First-principles data

orthorhombic PrPa2Ni3 (Cmcm, no. 63) / r2SCAN / D_calc: 10.94 g/cm³ / energy above the lowest-energy combination of other phases: 39 meV atom⁻¹ / density of states at the Fermi energy: 1.06 per eV per atom
rhombohedral PtSiS (R3, no. 146) / r2SCAN+rVV10 / formation energy per atom: -0.82 eV/atom
Mg2SbN (P63/mmc), temperature: 300 / PET-OMat, anharmonic (SCPH), static frequency at 300 K, on a structure that the potential relaxed and DFT didn't / static frequency of the lowest-lying zone-centre optic mode at room temperature by SCPH with a machine-learning interatomic potential: 30 cm^-1
tetragonal SrCdO2 (I4_1/amd, no. 141) / r2SCAN / atomic volume: 15.0 Å^3/atom
Hf4CN3 (P63mc), (10-10) surface / r2SCAN / surface energy per unit area: 2.09 J/m^2
rhombohedral Bi2FeGaO6 (R3, no. 146) / r2SCANh / formation energy per atom: -1.57 eV/atom
Ru4Te7Se (R3) / HSE06 / total magnetic moment per atom: 0.00 μB per atom
rhombohedral Ti4TaN3 (R-3m, no. 166) / r2SCAN / formation energy per atom: -1.51 eV/atom
tetragonal Ni2Cu3Be4Ga (P4/mmm, no. 123), spin-orbit: if heavy / r2SCAN / intrinsic (phonon-limited) resistivity along the easy transport direction at room temperature: 6.45 μΩ·cm / maximum-to-minimum directional resistivity ratio: 1.36 / ρ_ph(77 K) from Ziman's formula (r2SCAN, with any SOC correction): 0.89 μΩ·cm / (1/ρ)(dρ/dT) of the phonon-limited resistivity at room temperature in r2SCAN with any SOC correction: 0.401 % per K / r2SCAN Drude scattering time τ of electrons at room temperature, including any SOC correction: 13.2 fs / plasma frequency (r2SCAN, with any SOC correction): 7.23 eV
Na5Mn2AlF12 (P-1) / r2SCAN+U / min. optical phonon freq.: 63 cm^-1
tetragonal TaVO4 (P-42_1m, no. 113) / r2SCAN+U / D_calc: 7.39 g/cm³
cubic W3Al (Fm-3m, no. 225) / G0W0@r2SCAN / G0W0 quasiparticle lifetime of electrons 2 eV above the Fermi level: 10.0 fs / G0W0 electron inelastic mean free path at 2 eV: 5.4 nm / G0W0 electron inelastic mean free path at 5 eV: 1.2 nm / G0W0 hole lifetime at 2 eV: 5.4 fs / inelastic mean free path (IMFP) of 2 eV holes from G₀W₀: 2.0 nm